Calculated properties

Crystal & Space group & System & Functional & Remark & K_0 [GPa] \\
\hline
Ag2LaSrSb2 & P-3m1 & - & HSE06 hybrid DFT & - & 53 \\
ScCaSe2 & P4/mmm & - & r2SCAN meta-GGA & - & 67 \\
Pt5SiAs & P4/mmm & - & MACE-MPA-0 (machine-learned potential) & doubtful: the cell is unstable against strain in DFT & 219 \\
AlGaScN3 & P3m1 & - & DFT (PBEsol) & - & 231 \\
Sn3CdPb2Se6 & C2/m & - & PET-MAD-S 1.6 (machine-learned potential) & - & 39 \\
CuRuAl2 & Fm-3m & - & BEEF-vdW & - & 157 \\
PdSrSb & P-6m2 & - & HSE06 hybrid DFT & - & 56 \\
PdGaO2 & R-3m & - & DFT (PBEsol) & - & 187 \\
NaCu2 & Fd-3m & - & HSE06 hybrid DFT & - & 54 \\
Na2HfZr3N6 & Cm & - & DFT (PBEsol) & - & 139 \\
TiIrZn2 & F-43m & - & DFT (PBEsol) & - & 178 \\
PdLaAs & I41md & - & DFT (PBEsol) & - & 105 \\
SnCdZnO3 & P-3m1 & - & HISS & - & 147 \\
LiNaRb2Se2 & P-4m2 & - & DFT (PBEsol) & - & 23 \\
IrTa3Zr2 & R-3m & - & DFT (PBEsol) & - & 192 \\
Al4Ru5Ti & P4/mmm & - & DFT (PBEsol) & - & 222 \\
ZnAt2 & I-42d & - & DFT (PBEsol) & - & 10 \\
Y2RuCo3 & R-3m & - & DFT (PBEsol) & - & 140 \\
Mg2Na2SbAs & P4mm & (1+1) SL & HSE06 hybrid DFT & - & 33 \\
Ir2HfSc & I4/mmm & - & DFT (PBEsol) & - & 203 \\
WIr & P4/mmm & - & PET-OMAD-S (machine-learned potential) & - & 334 \\
In3Ti & I4/mmm & - & HSE06 hybrid DFT & - & 84 \\
NbSnHf2O8 & Cmm2 & - & DFT (PBEsol) & - & 183 \\
ZrHgS2 & R-3m & - & PET-OMAD-S (machine-learned potential) & - & 25 \\